Simulation summary

## K2MgTiTe4 (space group I-42m)
PBEsol results
electron effective mass m*: 1.11 m₀

## La₂Zr₂BiPb (space group Imma)
WC results
remark: doubtful: it includes the strain energy of another functional's geometry
formation enthalpy: -0.53 eV atom⁻¹

## Ca₄Mg (space group I4/m)
PBEsol results
remark: without LO-TO splitting
maximum zone-center phonon frequency (no LO-TO splitting): 183 cm^-1

## HgCd₃SeTe₃ (space group P3m1)
HSE06 results
calculated band gap: 0.71 eV

## Y₆InBiO₂ (space group Fm3̄m), ε = +1% along [110], all other strain components zero
HSE06 results
remark: without LO-TO splitting
maximum zone-center phonon frequency (no LO-TO splitting): 353 cm^-1

## CaIn₂PbIBr₅ (space group P1)
PBEsol results
volume per atom: 36.5 A^3/atom

## Rb₂ZnGeSe₄ (space group I4̄2m), under biaxial strain of -3% in the (100) plane
PBEsol results
ΔE vs. the undeformed cell: 10.18 meV per atom
mean biaxial stress (tension positive): -2.075 GPa

## Hf₂InN (space group R3̄m)
r2SCAN results
formation enthalpy: -1.09 eV atom⁻¹

## Pt2Mo-type MoNi₂
r2SCAN+rVV10 results
DOS near E_F (about ±0.2 eV): 0.676 states/eV per atom
mean Fermi speed: 4.011 10⁵ m/s
isotropically averaged Drude plasma energy: 5.453 eV
orientation-averaged ρλ product: 8.232 10⁻¹⁶ Ω m²

## CsCl-type RhIn (space group Pm-3m), +0.8% biaxial strain in the (110) plane
PBEsol results
DOS near E_F (about ±0.2 eV): 0.609 states/eV per atom
mean Fermi speed: 4.014 10⁵ m/s
ΔE vs. the undeformed cell: 1.444 meV per atom
mean biaxial stress (tension positive): 1.781 GPa

## MgBe₂ZnS₄ (space group P4̄2m)
LDA results
calculated band gap: 2.96 eV

## Ta₂WMoC₂ (space group Pm)
PET-OMat-S (machine-learned potential) results
B_0: 260 GPa